Simulation summary

We ran r2SCAN meta-GGA on oxygen vacancy near the interface of silicon (001) with Al2O3 (0.5 Å into the amorphous Al2O3 from interface 2, the lower (001) face of Si against Al2O3, total charge +1, reaction: H in the O vacancy → the vacancy + H on a nearby anion) (remark: one path at one site in one model; the products have a lower arrangement; only H's modes are counted; not checked against measurements) and found that its zero-point energy of the transition state minus that of the reactant state, with hydrogen is -0.070 eV, its ZPE correction to the forward barrier (D) is -0.049 eV, its zero-point energy correction to the reverse barrier for hydrogen is -0.171 eV, its zero-point shift of the backward barrier, ²H is -0.121 eV, its ZPE correction to ΔE_rxn with ordinary hydrogen (protium) is 0.101 eV and its reaction ZPE change, products minus reactants, with D is 0.072 eV.